LDA predicts that Pt2Pd2Se6TeS (space group P1) (remark: doubtful: it includes the strain energy of another functional's geometry) has an enthalpy of mixing ΔH_mix from the P21 end members PtPdSe3S and PtPdSe3Te of 12.24 meV atom⁻¹.